First-principles data

When Y$_{3}$ScRh$_{4}$Te$_{4}$ (P$\bar{4}$3m) is calculated with GGA-PBEsol, the energy of mixing ΔE$_{mix}$ (reference states: ScRhTe and YRhTe, both in space group F$\bar{4}$3m) is 6.184 meV/atom, the Voigt–Reuss–Hill shear modulus is 51.16 GPa, the Young's modulus E in the Hill approximation is 133.4 GPa, the highest Gamma-point phonon wavenumber of the calculated cell is 223.8 cm-1, the ν$_{VRH}$ is 0.304 and the longitudinal wave velocity of the polycrystalline aggregate is 4.807 km/s.